Calculated properties

At the r²SCAN level, Y3Ni3Al8 [C2/m] shows a permittivity at 633 nm (ε1) of -0.47 and a permittivity at 633 nm (ε2) of 21. According to r2SCAN+rVV10, Cs2BiInCl6 [P21/c] has an electrons per atom (filled shells, Cs 5p) of 6.0, a band centre from the valence band top (filled shells, Cs 5p) of -8.49 eV, an electrons per atom (filled shells, Bi 6s) of 2.0, a band centre from the valence band top (filled shells, Bi 6s) of -10.69 eV, an electrons per atom (filled shells, Bi 6p) of 1.9 and an electrons per atom (filled shells, In 5s) of 1.9. At the r²SCAN level, Mo4Fe25 [No. 217] shows a formation energy of 0.14 eV/atom. At the r²SCAN level, YAg2Au4Al [R-3m] shows a nearest neighbours (Au–Al) of 2.57 Å, a nearest neighbours (Ag–Au) of 2.78 Å and a nearest neighbours (Y–Au) of 3.00 Å. According to r²SCAN, Li2BaMg2Si2 [No. 166] has a states at the Fermi level per eV per atom of its element (Ba 5d) of 0.16 and a states at the Fermi level per eV per atom of its element (Si 3p) of 0.089. According to r²SCAN, Sc6Sn2ON [No. 225] has an absorption of a small sphere in water (400 to 700 nm) of 18 μm²/μm³ and an absorption of a small sphere in water (700 to 1350 nm) of 6.8 μm²/μm³. At the r²SCAN level, Sr2Pd6SnAs [R-3m] shows a width of hyperbolic range of 0.00 eV and a mean interband ε2 from 800 to 2500 nm of 26. According to r2SCAN+rVV10, Rb3CePa2Te6 [No. 12] has a magnetic moment of 0.42 μB/atom. At the r²SCAN level, Zr2PdCu [Amm2] shows a formation energy of -0.39 eV/atom. At the r2SCAN+rVV10 level, CsTlB2Cl8 [R-3] shows a field gradient Vzz (B) of -0.065 ×10²¹ V/m², a field gradient's asymmetry (B) of 0.00, a quadrupole coupling size (B) of 0.064 MHz and a highest NQR line (B) of 0.032 MHz. According to r2SCAN+rVV10 shifted to the HSE06 gap, C12H13ClN2O3 [No. 4] has a refractive index at 589 nm (at 28° from c) of 1.53, a refractive index at 589 nm (along b) of 1.85 and a refractive index at 589 nm (at 29° from a) of 1.92. At the r²SCAN level, Sc4CuAu3 [No. 166] shows a width of hyperbolic range of 0.00 eV and a mean interband ε2 from 800 to 2500 nm of 22. At the r2SCAN+rVV10 level, AuSb2As2 [C2/m] shows a mean Bader basin volume (Au) of 22.7 Å³, a mean Bader basin volume (Sb) of 25.5 Å³ and a mean Bader basin volume (As) of 22.1 Å³. According to r²SCAN, Ca2MgGaN [No. 123] has a plasma frequency of 3.12 eV, a rms Fermi velocity of 3.76 ×10⁵ m/s, a resistivity times mean free path of 20.0 ×10⁻¹⁶ Ω m², a lowest plasma frequency of 1.81 eV, a highest plasma frequency of 3.60 eV and a resistivity times mean free path along best axis of 15.5 ×10⁻¹⁶ Ω m². At the r2SCAN+U level, ZnNi2IrO6 [No. 146] shows a bulk modulus of 170 GPa. At the r²SCAN level, MgAgIn2 [I4/mmm] shows a field gradient Vzz (Mg) of 0.41 ×10²¹ V/m², a field gradient's asymmetry (Mg) of 0.00, a quadrupole coupling size (Mg) of 1.97 MHz and a highest NQR line (Mg) of 0.591 MHz. According to r2SCAN+SOC, Bi14MoO24 [No. 1] has a r2SCAN gap with the coupling of 2.83 eV. At the r²SCAN level, CaLaPt2In4 [No. 38] shows an elastic constant (C44) of 24.1 GPa, an elastic constant (C55) of 37.4 GPa and an elastic constant (C66) of 64.4 GPa. According to r²SCAN, Mn2Pd9Te [No. 123] (remark: metallic, and in good metals electrons carry most of the heat) has a bulk over shear modulus of 3.37, a longitudinal sound speed of 4.51 km/s, a transverse sound speed of 2.08 km/s, a mean sound speed of 2.34 km/s, a Debye temperature of 280 K and a minimum lattice thermal conductivity of 0.78 W/(m K). At the r2SCAN+rVV10 level, PbFCl-type bismuth oxybromide shows a hole mass (in the ab plane) of 0.87 m_e and a hole mass (along c) of 4.3 m_e. At the r2SCAN+U level, Cs2UF6 [Immm] shows an electrons per atom (filled shells, F 2p) of 5.6 and a band centre from the valence band top (filled shells, F 2p) of -4.46 eV. According to r²SCAN, Sc2MgSiC [No. 123] has a quadrupole coupling size (Mg) of 24.5 MHz, a highest NQR line (Mg) of 7.35 MHz, a field gradient Vzz (Si) of -0.27 ×10²¹ V/m², a field gradient's asymmetry (Si) of 0.00, a field gradient Vzz (C) of 1.28 ×10²¹ V/m² and a field gradient's asymmetry (C) of 0.00. According to r2SCAN+rVV10, C20H24N2O14Rb2 [P-1] has a formation energy of -0.67 eV/atom. According to r²SCAN, Ca3Al3SbSi2O14 [P321] has a field gradient Vzz (Si) of -2.57 ×10²¹ V/m² and a field gradient's asymmetry (Si) of 0.00. At the r²SCAN level, Be2TeSe [P-4m2] shows a shear modulus of 48.5 GPa, a Young's modulus of 118 GPa, a Poisson ratio of 0.21, a density of 4.69 g/cm³, a hydrostatic bulk modulus of 67.7 GPa and a universal anisotropy index of 0.33. According to HSE, Ta2Sb2S7 [No. 44] has a computed band gap of 0.65 eV. According to r2SCAN+rVV10, BiAlSeCl4 [I-4] has a quadrupole coupling size (Al) of 4.00 MHz, a highest NQR line (Al) of 1.08 MHz, a field gradient Vzz (Se) of 5.72 ×10²¹ V/m² and a field gradient's asymmetry (Se) of 0.46. At the r2SCAN+rVV10 level, Fr3Cu2Cl6 [No. 139] shows a formation energy of -1.57 eV/atom. According to r2SCAN+rVV10, Tl3SmSb2Se6 [No. 12] (remark: 4f levels left out) has a computed least direct gap of 1.07 eV, a computed band gap with spin-orbit coupling of 0.72 eV and a computed least direct gap with spin-orbit coupling of 0.93 eV. At the r²SCAN level, K4HF3 [Pm-3m] shows an electron effective mass of 1.00 m_e. At the r²SCAN level, SrNiSiN [No. 129] (remark: metallic, and in good metals electrons carry most of the heat) shows an electronic thermal conductivity by Wiedemann Franz at 300 K of 16 W/(m K), a bulk over shear modulus of 2.12, a longitudinal sound speed of 5.97 km/s, a transverse sound speed of 3.22 km/s, a mean sound speed of 3.59 km/s, a Debye temperature of 429 K and a minimum lattice thermal conductivity of 1.1 W/(m K). According to r2SCAN+rVV10, RbC6HO4Cl2·2H2O [P21/c] has a bulk over shear modulus of 2.26, a longitudinal sound speed of 3.90 km/s, a transverse sound speed of 2.06 km/s, a mean sound speed of 2.30 km/s, a Debye temperature of 301 K and a minimum lattice thermal conductivity of 0.86 W/(m K).